* CdPoO₃ in R3c: r2SCAN+rVV10 energy of formation -1.21 eV per atom
* NaMnCl₃ in R3c: r2SCAN+U largest altermagnetic splitting 0.10 eV, lead of the best altermagnetic order over the best other 7.7 meV per magnetic atom
* Na₃MgF₅ in P6₃/mcm: DFT-r2SCAN calculated least direct gap 5.75 eV
* LiYbSb in Pnma: DFT-r2SCAN energy of formation -1.06 eV per atom
* β-HfNCl: DFT-PBE volume 19.3 Å³ per atom
* LaMg3Sb3 in R-3: r2SCAN+rVV10 net moment 0.00 μB per atom
* MnO₂ in P4₂/m: a study of an altermagnet's splitting in HSE06 (with r2SCAN's k-mesh correction) mean altermagnetic splitting in HSE06 0.036 eV
* Zr3Rh3AlSn2 in P-62m: DFT-PBE net moment 0.00 μB per atom
* BeHfF6 in I-4: DFT-r2SCAN net moment 0.00 μB per atom
* TaBeB in P6₃/mmc: DFT-PBE net moment 0.00 μB per atom
* LaCd₂ in P6/mmm: DFT-PBE volume 27.2 Å³ per atom
* CrNbVO6 in P42nm: DFT-r2SCAN energy of formation -2.67 eV per atom
* L10 TiAl: DFT-r2SCAN density 3.87 g/cm³, energy above competing phases -21 meV/atom, cohesive energy 4.58 eV/atom, states at Fermi level 0.78 per eV per atom [experimental value: TiAl (L1_0, P4/mmm): cohesive energy 4.51 eV per atom; TiAl (γ, tetragonal, P4/mmm): density 3.84 g/cm³]
* Fe₃Be₂Ge in P6/mmm: DFT-r2SCAN (remark: the magnetic order is undecided) largest atomic moment 2.14 μB, magnetisation 0.85 T, size of the spin polarisation at Fermi level 49 %, lead of parallel spins over the best other order 3.6 meV per magnetic atom
* TiVF₆ in Fm-3m: r2SCANh calculated band gap 1.32 eV
* CsZnBi in P63/mmc: DFT-HSE06 calculated band gap 0.00 eV
* BeAs₂ in C2/c: r2SCAN+rVV10 net moment 0.00 μB per atom
* NaNiFeF₆ in R3: r2SCAN+U net moment 0.33 μB per atom
* (TeOCl₂)(Br₂) in P1: DFT-r2SCAN calculated band gap 2.52 eV
* LaYOsIr3 in R-3m: DFT-r2SCAN density 14.86 g/cm³, cohesive energy 6.89 eV/atom, states at Fermi level 0.743 per eV per atom
* AuSbTe in C2/c: r2SCAN+rVV10 shear modulus 25 GPa, Young's modulus 62 GPa
* K₃Ag₃Sb₂ in I-43m: DFT-r2SCAN density 4.56 g/cm³, energy above competing phases 168 meV/atom, cohesive energy 2.29 eV/atom
* TlFe₂O₅ in P-1: r2SCAN+U (remark: the magnetic order is undecided) net moment 0.50 μB per atom
* Li₂TiV₂O₆ in C2/m: r2SCAN+U largest atomic moment 1.47 μB, magnetisation 0.00 T, lead of parallel spins over the best other order -40 meV per magnetic atom
* Ta₂Si in P4/nmm: DFT-r2SCAN density 13.13 g/cm³, cohesive energy 7.28 eV/atom, states at Fermi level 0.47 per eV per atom [experimental value: Ta2Si (Al2Cu type, I4/mcm): density 13.56 g/cm³]
* Ir2Se2IBr in Pmc21: DFT-r2SCAN calculated band gap 1.19 eV
* Ta₂VC₂ in Cmcm: DFT-r2SCAN volume 11.6 Å³ per atom
* NaHfReH₆ in F-43m: DFT-r2SCAN density 8.65 g/cm³, energy above competing phases 11 meV/atom, cohesive energy 3.56 eV/atom
* LiMgCuGe in F-43m: DFT-PBE volume 15.2 Å³ per atom
* KNaU2O6 in Pmc21: r2SCAN+U volume 15.2 Å³ per atom
* U₃O₈ in C2/m: r2SCAN+U energy of formation -3.28 eV per atom [experimental value: U3O8 (alpha): formation enthalpy -3.3682 eV/atom (298 K)]
* NaBaAlF₆ in P4₂/mmc: DFT-HSE06 calculated band gap 9.60 eV